Simulation summary

CF2 adsorbed on bare Ti(0001), coverage 0.84 per nm², intact by r2SCAN+rVV10 (remark: the slab's magnetism is unchecked; the slab's magnetism is probably much exaggerated; at best metastable, as a reacted form is lower in r2SCAN+rVV10) → work function change on adsorption 0.16 eV, magnitude of the adsorbate's Hirshfeld spin moment 0.13 μB